DFT results

Crystal & Symmetry & System & Method & Remark & Result \\
\hline
Y2ZnSi2 & Immm & - & GGA-PBEsol & - & frequency of the lowest Γ-point optical mode (negative values denote imaginary frequencies) 89.32 1/cm; electron-phonon coupling constant λ 0.573; electron mean free path (EMFP) at 300 K 3.685 nm \\
ordered ZnS0.25Se0.25Te0.5 & Cm & +3% uniaxial strain along [010], other dimensions held & PET-OMat-S (machine-learned potential) & - & frequency of the lowest Γ-point optical mode (negative values denote imaginary frequencies) 44.69 1/cm \\
Tl3AsSe3 & R3m & at 1.5 GPa & HSE & - & frequency of the lowest Γ-point optical mode (negative values denote imaginary frequencies) 17.31 1/cm \\
Ir$_{2}$CoNi & C2/m & - & GGA-PBEsol & - & frequency of the lowest Γ-point optical mode (negative values denote imaginary frequencies) 114.0 1/cm \\
orthorhombic beryllium silicon nitride & - & -1.6% (001) biaxial strain & r²SCAN & - & frequency of the lowest Γ-point optical mode (negative values denote imaginary frequencies) 302.7 1/cm; orientationally averaged electronic relative permittivity ε$_{r}$,∞ 4.262; direction-averaged n(0) 2.064 \\
BaSi$_{2}$ (barium disilicide) & P6/mmm & -2% (11$\bar{2}$0) biaxial strain & HSE & - & frequency of the lowest Γ-point optical mode (negative values denote imaginary frequencies) -90.19 1/cm \\
ScIrGa5 & P4/mmm & - & GGA-PBEsol & - & frequency of the lowest Γ-point optical mode (negative values denote imaginary frequencies) 87.08 1/cm \\
NaTlBa$_{2}$Br$_{6}$ & R3 & - & r²SCAN & - & frequency of the lowest Γ-point optical mode (negative values denote imaginary frequencies) 33.71 1/cm; orientationally averaged electronic relative permittivity ε$_{r}$,∞ 2.958; direction-averaged n(0) 1.720; Δn (n$_{e}$ − n$_{o}$) -0.021 \\
Rh$_{2}$In$_{3}$ & P$\bar{3}$m1 & pressurized to 8 GPa & PET-OMat-S (machine-learned potential) & - & frequency of the lowest Γ-point optical mode (negative values denote imaginary frequencies) 110.5 1/cm \\
NiGaF6 & R-3 & - & GGA-PBEsol & doubtful & frequency of the lowest Γ-point optical mode (negative values denote imaginary frequencies) -94.63 1/cm \\
AgBi3S6 & P-1 & +1.6% uniaxial strain along [010] & DFT-LDA & - & frequency of the lowest Γ-point optical mode (negative values denote imaginary frequencies) 26.11 1/cm \\
BeHg$_{2}$ZnTe$_{4}$ & R3m & +1.2% (10$\bar{1}$0) biaxial strain & GGA-PBEsol & - & frequency of the lowest Γ-point optical mode (negative values denote imaginary frequencies) 19.27 1/cm \\
Sr$_{2}$CoZnO$_{2}$Se$_{2}$ & P3m1 & - & r²SCAN & not the ground state & frequency of the lowest Γ-point optical mode (negative values denote imaginary frequencies) 58.04 1/cm \\
BaAgGa3 & I4mm & +0.8% biaxial strain in the (001) plane & GGA-PBEsol & - & frequency of the lowest Γ-point optical mode (negative values denote imaginary frequencies) 64.48 1/cm \\
TiNb$_{2}$Mn$_{3}$ & P4/mmm & +0.5% strain applied along the [100] axis & SevenNet-l3i5 (machine-learned potential) & - & frequency of the lowest Γ-point optical mode (negative values denote imaginary frequencies) 80.37 1/cm \\
Ta$_{2}$W$_{3}$Mo$_{2}$ & R$\bar{3}$m & - & PET-MAD-S 1.6 (machine-learned potential) & - & frequency of the lowest Γ-point optical mode (negative values denote imaginary frequencies) 116.4 1/cm \\